DFT results

Compound	Symmetry	Functional	Average hole effective mass [m0]
rock-salt BaO	Fm-3m	r²SCAN, averaged at 300 K, over all directions	1.05
ilmenite-type magnesium metagermanate	R-3	r²SCAN+rVV10, averaged at 300 K	3.32